First-principles data

| crystal | space group | method | average interband contribution to Im(ε) in the 800–2500 nm range |
|---|---|---|---|
| Hf2Zr3Zn3 | Immm, No. 71 | r2SCAN | 39 |
| Ti3Ni2Rh2 | C2/m | r2SCAN | 46 |
| Ta2NiB2 | P4/mbm, No. 127 | r2SCAN | 30 |
| Y3Sc4Ir4 | Immm, No. 71 | r2SCAN | 35 |
| Ca2MgNi4P3 | P-4m2, No. 115 | r2SCAN | 25 |
| Pd7AgGa2 | I4/mmm, No. 139 | r2SCAN | 32 |
| Ti8CuC4 | C2/m, No. 12 | r2SCAN | 37 |
| CaMgAuGa | Cmc2_1, No. 36 | r2SCAN | 32 |
| Rh5PtGa6 | Immm, No. 71 | r2SCAN | 14 |
| VIrGe | P-6m2, No. 187 | r2SCAN | 26 |
| HfZrAl2 | P4/mmm | r2SCAN | 25 |
| Mg2Pd9Sn | P4/mmm | r2SCAN | 50 |
| LaAgZnGe2 | I-4m2, No. 119 | r2SCAN | 22 |
| Zr3Pd3ZnIn2 | Amm2, No. 38 | r2SCAN | 30 |
| YRh2Ge | I4/mmm | r2SCAN | 17 |
| Zr2Cu2Si3 | Cmcm, No. 63 | r2SCAN | 37 |
| CaMgGe2 | Pnma, No. 62 | r2SCAN | 19 |
| ScCrRu4Ga2 | P4/mmm, No. 123 | r2SCAN | 34 |
| PdAl2 | Pnma, No. 62 | r2SCAN | 31 |
| Ag5Au2In | Pbam | r2SCAN | 29 |
| Zr2Ni3Al5 | Cmc2_1, No. 36 | r2SCAN | 33 |
| LaRh2Si | Cmcm, No. 63 | r2SCAN | 31 |
| MoNiB | P2_1/m, No. 11 | r2SCAN | 45 |
| Mg2Ir3Si | Cmmm, No. 65 | r2SCAN | 18 |